Simulation summary

crystal  space group  method  result  measured
KNa3Ta4Si8O28  P1  DFT-r2SCAN  ρ_calc 3.93 g cm⁻³; decomposition energy ΔEd (compound minus competing phases) 37 meV/atom; atomisation energy per atom 6.42 eV atom⁻¹  -
Po2Te  P-3m1  DFT-r2SCAN  ρ_calc 8.08 g cm⁻³; decomposition energy ΔEd (compound minus competing phases) 26 meV/atom; atomisation energy per atom 2.20 eV atom⁻¹  -
Bi2Se2S  P-3m1  DFT-r2SCAN  ρ_calc 6.83 g cm⁻³; decomposition energy ΔEd (compound minus competing phases) -2 meV/atom; atomisation energy per atom 2.95 eV atom⁻¹  -
Ti2AlC  R-3m  DFT-r2SCAN  ρ_calc 4.04 g cm⁻³; decomposition energy ΔEd (compound minus competing phases) 80 meV/atom; atomisation energy per atom 5.86 eV atom⁻¹; Fermi-level density of states 0.45 per eV per atom  Ti2AlC (P63/mmc): density = 4.11 g/cm³ (theoretical density from lattice parameters)